Calculated properties

When Ca3La2Y2 (Cmmm) is calculated with r2SCAN, the nearest neighbours (La–La) is 3.29 Å, the nearest neighbours (Ca–La) is 3.59 Å, the nearest neighbours (Ca–Ca) is 3.70 Å and the nearest neighbours (Y–Y) is 3.70 Å.

When BaMg5Ga2 (Immm) is calculated with r2SCAN, the nearest neighbours (Mg–Ga) is 2.73 Å and the nearest neighbours (Ba–Ga) is 3.52 Å.

When RbHgSnTe3 (Cmcm) is calculated with r²SCAN+rVV10, the nearest neighbours (Hg–Te) is 2.78 Å, the nearest neighbours (Sn–Te) is 3.08 Å and the nearest neighbours (Rb–Te) is 3.70 Å.

We ran r2SCAN on Rb2ReClF5 (I4mm, #107) and found that its nearest neighbours (Re–F) is 1.95 Å, its nearest neighbours (Re–Cl) is 2.35 Å and its nearest neighbours (Rb–F) is 3.12 Å.

We ran r²SCAN+rVV10 on Sr3Bi2F (Pnma, #62) and found that its nearest neighbours (Sr–F) is 2.48 Å and its nearest neighbours (Sr–Bi) is 3.31 Å.

When Y2SbS (R-3m, #166) is calculated with r²SCAN+rVV10, the nearest neighbours (Y–S) is 2.84 Å and the nearest neighbours (Y–Sb) is 3.02 Å.

We ran r2SCAN on Fe3Rh12Cu (P4/mmm, #123) and found that its nearest neighbours (Fe–Rh) is 2.64 Å, its nearest neighbours (Rh–Rh) is 2.66 Å and its nearest neighbours (Rh–Cu) is 2.67 Å.

We ran r2SCAN on pyrochlore Pr2Ir2O7 and found that its nearest neighbours (Ir–O) is 2.03 Å and its nearest neighbours (Pr–O) is 2.26 Å.

When AgTaWO6 (R3, #146) is calculated with r2SCAN, the nearest neighbours (W–O) is 1.83 Å, the nearest neighbours (Ta–O) is 1.90 Å and the nearest neighbours (Ag–O) is 2.44 Å.

When Mg3Ni2AuIn3 (P-62m, #189) is calculated with r2SCAN, the nearest neighbours (Mg–Au) is 2.69 Å, the nearest neighbours (Mg–Ni) is 2.72 Å and the nearest neighbours (Ni–In) is 2.84 Å.

When CoCr2TiO6 (R3, #146) is calculated with r²SCAN+U, the nearest neighbours (Ti–O) is 1.89 Å, the nearest neighbours (Cr–O) is 1.96 Å and the nearest neighbours (Co–O) is 2.00 Å.

When Ba2Au3Zn4In (P-4m2) is calculated with r2SCAN, the nearest neighbours (Au–Zn) is 2.66 Å, the nearest neighbours (Zn–In) is 2.74 Å and the nearest neighbours (Ba–Zn) is 3.51 Å.

We ran r²SCAN+rVV10 on Ac2Rh (R-3m, #166) and found that its nearest neighbours (Ac–Rh) is 2.96 Å.

When ordered MgZr0.5Ti0.5N2 (P2/m, #10) is calculated with r2SCAN, the nearest neighbours (Ti–N) is 2.11 Å, the nearest neighbours (Zr–N) is 2.19 Å and the nearest neighbours (Mg–N) is 2.21 Å.

We ran r²SCAN+U+rVV10 on Rb2KCu2Cl7 (I4/mmm, #139) and found that its nearest neighbours (Cu–Cl) is 2.32 Å, its nearest neighbours (Rb–Cl) is 3.26 Å and its nearest neighbours (K–Cl) is 3.32 Å.

When LaCuSnSe3 (Pnma, #62) is calculated with r2SCAN, the nearest neighbours (Cu–Se) is 2.41 Å, the nearest neighbours (Sn–Se) is 2.84 Å and the nearest neighbours (La–Se) is 2.94 Å.

We ran r²SCAN+U on ZnNiF4 (C2/c) and found that its nearest neighbours (Zn–F) is 1.98 Å and its nearest neighbours (Ni–F) is 2.00 Å.

We ran r2SCAN on Cs2KGa9 (I-4m2, #119) and found that its nearest neighbours (Ga–Ga) is 2.44 Å, its nearest neighbours (K–Ga) is 3.59 Å and its nearest neighbours (Cs–Cs) is 3.68 Å.

We ran r2SCAN on MgPt6Zn5 (Immm, #71) and found that its nearest neighbours (Pt–Zn) is 2.64 Å and its nearest neighbours (Mg–Pt) is 2.70 Å.

We ran r2SCAN on Sr2Pt4Zn3Ge (P-4m2, #115) and found that its nearest neighbours (Pt–Ge) is 2.52 Å, its nearest neighbours (Pt–Zn) is 2.52 Å and its nearest neighbours (Sr–Zn) is 3.30 Å.

When Sc5TiAl3 (P63/mcm, #193) is calculated with r2SCAN, the nearest neighbours (Sc–Al) is 2.78 Å, the nearest neighbours (Sc–Sc) is 3.04 Å and the nearest neighbours (Ti–Ti) is 3.04 Å.

We ran r²SCAN+U on CdCoFeF6 (P42nm) and found that its nearest neighbours (Co–F) is 2.02 Å, its nearest neighbours (Fe–F) is 2.03 Å and its nearest neighbours (Cd–F) is 2.18 Å.

We ran r²SCAN+rVV10 on TlMnNbTe3 (P21/m, #11) and found that its nearest neighbours (Mn–Te) is 2.65 Å, its nearest neighbours (Nb–Te) is 2.84 Å and its nearest neighbours (Tl–Te) is 3.34 Å.

When K2Ti2S5 (C2/c, #15) is calculated with r2SCAN, the nearest neighbours (Ti–S) is 2.25 Å and the nearest neighbours (K–S) is 3.08 Å.

We ran r2SCAN on Sc2(SeO3)3·3H2O (R3c) and found that its nearest neighbours (H–O) is 0.97 Å, its nearest neighbours (Se–O) is 1.69 Å and its nearest neighbours (Sc–O) is 2.03 Å.

We ran r2SCAN on PdNb4S8 (P63/mmc, #194) and found that its nearest neighbours (Nb–S) is 2.46 Å and its nearest neighbours (Pd–S) is 2.50 Å.

We ran r2SCAN on HfTiP (P-62m) and found that its nearest neighbours (Ti–P) is 2.47 Å and its nearest neighbours (Hf–P) is 2.74 Å.

We ran r2SCAN on Ca3Co4Sn4 (I-43m, #217) and found that its nearest neighbours (Co–Sn) is 2.47 Å and its nearest neighbours (Ca–Sn) is 3.18 Å.

When LiAgSn2Br6 (R3, #146) is calculated with r²SCAN+rVV10, the nearest neighbours (Li–Br) is 2.66 Å, the nearest neighbours (Ag–Br) is 2.77 Å and the nearest neighbours (Sn–Br) is 2.83 Å.

When TaNb2Mn8Al (P3m1, #156) is calculated with r2SCAN, the nearest neighbours (Mn–Mn) is 2.40 Å, the nearest neighbours (Mn–Al) is 2.84 Å, the nearest neighbours (Ta–Nb) is 2.84 Å and the nearest neighbours (Nb–Mn) is 2.86 Å.

We ran r2SCAN on Ba2AuIn (P4/mmm, #123) and found that its nearest neighbours (Ba–Au) is 3.47 Å and its nearest neighbours (Ba–In) is 3.69 Å.

When La7Rh4Pt (Cm, #8) is calculated with r2SCAN, the nearest neighbours (La–Rh) is 2.84 Å and the nearest neighbours (La–Pt) is 2.93 Å.